BEEF-vdW gives P_{S} in Cs2I5STa (I4mm) (1 out of 4) (remark: doubtful: it includes the strain energy of another functional's geometry) a substitution energy of 2.77 eV. DFT-HSE06 predicts that substitutional Nb on the Ta site (NbTa) (next to 3 Se and 3 Te) in WTaSe<sub>3</sub>Te (P3m1) (1 out of 8) (remark: doubtful: the cells may differ in a second way, such as a distortion that only some of them made, so their differences needn't come from the stated change) has a near-Fermi-level density of states (DOS, window half-width ≈ 0.4 eV) of 0.276 states/eV per atom. DFT-PBEsol predicts that Heusler SnPd<sub>2</sub>Sc(110) (Fm-3m) (film thickness 4.6 Å) has a near-Fermi-level density of states (DOS, window half-width ≈ 0.2 eV) of 0.661 states/eV per atom. DFT-PBEsol gives PbCl<sub>2</sub>F (I4/mmm) an average volume per atom of 31.7 Å^3/atom. HSE12s gives WTi<sub>4</sub>Ge<sub>3</sub>(101) (I4/mcm) (film thickness 11.3 Å) a work function φ of 3.93 eV. DFT-HSE06 gives Al<sub>3</sub>Cu<sub>2</sub>NiHf<sub>2</sub>Sc (Amm2) a near-Fermi-level density of states (DOS, window half-width ≈ 0.2 eV) of 0.429 states/eV per atom. SCAN+rVV10 predicts that the LaRbS2(11-20) surface (R-3m) (6.4 Å thick film) has a theoretical lowest direct band-gap energy E<sub>dir</sub> of 2.292 eV. r2SCAN+rVV10 gives Zn<sub>4</sub>Te<sub>3</sub>Se (I4mm) an average electron effective mass of 0.27 m_e.